Computed values

| compound | space group | system | functional | remark | result |
|---|---|---|---|---|---|
| Si (elemental silicon) | - | Pt_{Si}–As_{Si} complex, N↑ − N↓ equivalent to 0 μB at q = +1 and 1 μB at q = 0 | hybrid DFT (HSE06) | - | ΔQ in the one-dimensional configuration coordinate diagram (+1/0) 1.63 amu^½ Å; maximum displacement of any atom between the q = +1 and q = 0 geometries 0.11 Å |
| monoclinic hafnium(IV) oxide | P2_1/c, No. 14 | Al_{Hf}–Al_{Hf} complex, total spin moment of 0 μB in the 0 charge state and 1 μB in the -1 charge state, with a metastable structure in the -1 charge state | HISS | one charge is never the lowest (negative U) | ΔQ in the one-dimensional configuration coordinate diagram (0/-1) 5.73 amu^½ Å; maximum displacement of any atom between the q = 0 and q = -1 geometries 0.64 Å |